orthorhombic FeMnP2 in Pmc2_1 | DFT (r2SCAN) (remark: doubtful: it includes the strain energy of another functional's geometry) | total-energy difference E − E(ordered Pmn21): -9.597 meV per atom
MgZn3O4 in P3m1 | DFT-PBEsol | hole effective mass mh* harmonically averaged over directions: 0.620 m₀
ZrSnS4, sheet | DFT (LDA) | calculated band gap: 0.15 eV
cubic PbZrBa2O6 in Fm-3m, -2% biaxial strain in the (001) plane | PBE+rVV10L (remark: doubtful) | hole effective mass mh* harmonically averaged over directions: 1.208 m₀
rhombohedral CuLiH2 in R-3m, started as C2/m | r2SCAN+D3(BJ) (remark: doubtful: it includes the strain energy of another functional's geometry) | enthalpy of formation: -0.14 eV/atom
BiSbTe3, isolated sheet | PBE+D3(BJ) (remark: without LO-TO splitting) | ω_max(Γ): 172 cm⁻¹
ZrHf2S2Se4, isolated sheet, +2.25% uniaxial strain in its plane, at right angles to a shortest lattice vector, other dimensions held | DFT (r2SCAN) | mean nearest-neighbour (NN) spacing: 2.611 Å | thickness d from the bottommost to the topmost atom: 3.117 Å | shortest S–X distance (X in the first shell): 2.543 Å | maximum distance from S to its first-shell neighbors: 2.585 Å
monoclinic TiGa2O5 in C2/c | revTPSS | calculated band gap: 2.45 eV
AlBN2 in Pm | HSE06@PBE | calculated min. direct gap: 4.499 eV
orthorhombic Nb2AsP in Imm2, -1% uniaxial strain along [100] | DFT-PBE | a: 3.352 Å | lattice constant b: 3.446 Å | unit-cell edge length c: 11.63 Å | crystallographic density Dx: 7.212 g/cm3 | mean nearest-neighbour (NN) spacing: 2.562 Å | shortest As–X distance (X in the first shell): 2.610 Å
wurtzite MgO in P63mc, +3% biaxial strain in the (11-20) plane, other dimensions held | GW (G₀W₀@PBE) | calculated min. direct gap: 5.323 eV [experiment: unstrained MgO (Fm-3m): band gap = 7.8 eV (direct)]
hexagonal NbTaS4 in P-6m2, +2.4% biaxial strain in the (0001) plane | rVV10 (remark: without LO-TO splitting) | ω_max(Γ): 373 cm⁻¹